First-principles data

Formula	Case	Theory	Remark	Result
nitrogen vacancy near the Si3N4/Si(001) interface	0.2 Å from interface 2 in a-Si3N4, coordinated by 3 Si	DFT-HSE06	one site in one model	net spin magnetic moment in charge state +3 0.00 μB; R_min(Si-Si) across the vacancy (charge +3) 3.88 Å
aqueous cleavage of the Si-O bond of Si(OH)2-O in the ring Si(OH)2O(SiH2O)3 (a cluster model of SiO2) by water	associative route in pure H₂O, 3 explicit waters in addition to the reactants	ωB97M-V/SMD//B3LYP-D4	this method missed its lab check	ΔGRC relative to isolated reactants (T = 25 °C) 12.9 kJ/mol; Gibbs free energy of the first transition state (Si-O bond formation) relative to the separated reactants at 25 °C 52.1 kJ/mol; ΔG for forming the first intermediate, an adduct, from the separate reactants at 25 °C 51.1 kJ/mol; Gibbs free energy change from the separated reactants to the second intermediate, an adduct, at 25 °C 87.1 kJ/mol; product-complex free energy at 25 °C, referenced to the free reactants 26.6 kJ/mol
single Cl-for-O substitution in an amorphous oxide with cation composition In:Ga:Zn = 1:4:1	at an O site with original Ga–O bond lengths of 1.90, 1.90 and 1.92 Å, EF at the CBM, referenced to ½Cl2 and ½O2	HSE06 (relaxed in HSE06)	a learned potential made the glass; not checked against measurements; one site in one model; may include the glass's own relaxation; includes a lasting rearrangement of the glass	E_form, charge state +1 2.74 eV; E_form, charge state -1 3.14 eV
gas-phase dissociative electron attachment e⁻ + AlMe(tBu) → Al(tBu) + CH3⁻	-	ωB97M-V//ωB97X-D3(BJ)	not checked against measurements	thermochemical threshold at 0 K 1.76 eV